First-principles data

V_O defect in amorphous In-Zn oxide, In/Zn = 5/1, avg. over sites / HSE06 (remark: a learned potential made the glass; not checked against measurements) / lowest single-hop vacancy migration barrier, charge +2: 0.56 eV